Calculated properties

PBE predicts that GaNb2AsS4 [P-3m1, No. 164] has a calculated density of 4.809 g/cm³, a ⟨dNN⟩ of 2.511 Å, a unit-cell edge length a of 3.294 Å, a cell parameter along the c axis of 16.86 Å and an average nearest-neighbor distance at the 2-coordinate Ga site of 2.719 Å.
PET-OMat-S (machine-learned potential) predicts that Cd4S3Se [Amm2] (+3% uniaxial strain along [010]) has an elastic strain energy of 3.537 meV/atom and an axial stress under uniaxial loading (tensile positive) of 1.407 GPa.
rev-vdW-DF2 predicts that a two-dimensional structure of WReS3Se (+3% uniaxial strain in its plane, at right angles to a shortest lattice vector, other dimensions held) (remark: doubtful: the cell may not be fully relaxed) has a work function Φ of 4.18 eV.
LDA predicts that elemental rubidium (Rb) [Im-3m, No. 229] has a D(E) averaged from about 0.2 eV below to about 0.2 eV above EF of 0.899 states/eV per atom and a mean carrier speed at the Fermi energy of 7.230 10⁵ m/s.
PBE gives anatase titanium(IV) oxide [I4_1/amd, No. 141] an E_form of -3.07 eV atom⁻¹. Measurements on it find a formation enthalpy of -939.7 kJ/mol (anatase, 298 K).
LDA+SOC gives Ba2Hf2Se3Te3 [P-6m2, No. 187] (at 4 GPa) a D(E) averaged from about 0.2 eV below to about 0.2 eV above EF of 0.270 states/eV per atom.
SevenNet-l3i5 (machine-learned potential) gives Hf2Zr2Si3Ge [Pm, No. 6] (remark: without LO-TO splitting) a maximum zone-center phonon frequency (no LO-TO splitting) of 366 1/cm.
LDA predicts that alpha-cristobalite SiO2 [P41212] has an electron band mass of 0.52 m_e. In experiments on SiO2 (amorphous), the electron mass is 0.5 m_e (film, tunnelling effective mass, thermally grown thin oxide, Fowler-Nordheim tunnelling).
rev-vdW-DF2 gives BaGeBr4 [P4/nmm, No. 129] an electron band mass of 0.40 m_e.
PBE+U predicts that Sr3CrAlO6 [R-3c] has an E_form of -3.00 eV atom⁻¹.
r²SCAN gives GaAlN2 [P3m1, No. 156] a volume of 10.9 A^3/atom.
PBE predicts that ilmenite magnesium metastannate has a unit-cell edge length a of 5.329 Å, a cell parameter along the c axis of 14.29 Å, a calculated density of 5.417 g/cm³ and a ⟨dNN⟩ of 2.063 Å. In experiments on it, a = 5.234 Å (rhombohedral).
r²SCAN predicts that In2AlAs2Sb [P3m1, No. 156] (-1.6% biaxial strain in the (0001) plane) (remark: without LO-TO splitting) has a maximum zone-center phonon frequency (no LO-TO splitting) of 352 1/cm.
PBEsol gives Ni3Sb [Fm-3m, No. 225] (on the lattice of Ni3Al) a magnetic moment per atom of 0.00 Bohr magnetons per atom.
r²SCAN gives delta′-niobium(III) nitride (+3% uniaxial strain along [0001]) a D(E) averaged from about 0.2 eV below to about 0.2 eV above EF of 0.179 states/eV per atom, a mean carrier speed at the Fermi energy of 3.687 10⁵ m/s, an elastic strain energy of 17.51 meV/atom and an axial stress under uniaxial loading (tensile positive) of 17.19 GPa.
PBEsol gives InGaSb2 [P3m1, No. 156] an E_form of -0.06 eV atom⁻¹.